Calculated properties

Q: What does DFT (r2SCAN) give for K3YSi2O7 [P63/mmc, no. 194] (remark: has imaginary modes)?
A: The high-frequency dielectric constant is 2.61, the optical index n is 1.61, the birefringence Δn is 0.011, the sub-bandgap reflectance is 0.055, the electronic dipole polarizability is 17.0 Å³ per formula unit and the maximum polar-mode LO frequency ω_LO is 1107 1/cm.

Q: What does hybrid DFT (HSE06) give for Ag4HfTe4 [I-42m, no. 121]?
A: The high-frequency dielectric constant is 7.26, the optical index n is 2.69, the birefringence Δn is 0.004, the sub-bandgap reflectance is 0.210 and the electronic dipole polarizability is 43.0 Å³ per formula unit.

Task: estimate the DFT (r2SCAN) result for Ca4GeN4 [P-1, no. 2].
Answer: high-frequency dielectric constant 5.51, ε_ion 10.6, optical index n 2.35, birefringence Δn 0.073, sub-bandgap reflectance 0.162 and electronic dipole polarizability 19.6 Å³ per formula unit

Q: What does r2SCAN and r2SCAN+rVV10 give for wurtzite CdSe?
A: The high-frequency dielectric constant is 6.36, the ε_ion is 3.23, the optical index n is 2.52, the birefringence Δn is 0.017, the sub-bandgap reflectance is 0.187 and the electronic dipole polarizability is 8.70 Å³ per formula unit.
In the lab, CdSe (P63mc) shows an electronic permittivity of 6, a refractive index of 2.5 (infrared transparency range) and a size of the birefringence of 0.0195 (single crystal, at 2600 nm).